Calculated properties

Calculations on the twin lamella three spacings thick on (111) in GaAs (F-43m) (both faces together) with PBEsol on r²SCAN geometries (remark: not checked against measurements) yield a fault energy per unit area of 45.4 mJ/m².